Computed values

At the MACE-MPA-0 (machine-learned potential) level, Al3InGa2N6 in P1 shows a volume of 12 Å³ per atom.

At the DFT (PBE) level, SiSn in Cm shows a volume of 28 Å³ per atom.